Computed values

the gas-phase conversion of Pt(OH)Cl(CO)2 to Pt(OH)2(CO)2 via protonolysis by H2O with release of HCl was studied in ωB97X-D3(BJ), where its Pt-Cl distance (reacting bond in the first reactant) equals 2.28 Å, its Pt-Cl Mayer bond order (reacting bond in the first reactant) equals 0.80, its Hirshfeld charge on the Pt in the first reactant equals 0.36 e, its H-O distance (reacting bond in the second reactant) equals 0.96 Å and its H-O Mayer bond order (reacting bond in the second reactant) equals 1.00.